Computed values

compound & method & Ir-I distance to the leaving ligand in the reactant [Å] & total Wiberg-Mayer bond order to the leaving ligand & relaxed force constant of the bond that breaks [N/m] & Bader charge on the leaving ligand in the reactant [e] & electronic dissociation energy to unrelaxed fragments [kJ/mol] \\
\hline
gas-phase reaction IrI4 → IrI3 + I & PBE0-D3(BJ) & 2.526 & 0.81 & 192 & -0.12 & 274 \\